Computed values

| Formula | System | Method | net spin moment [μ_B/atom] |
|---|---|---|---|
| C38-type manganese aluminum germanide (1 0 0) surface | 5.8 Å film | GGA-PBEsol | 0.7 |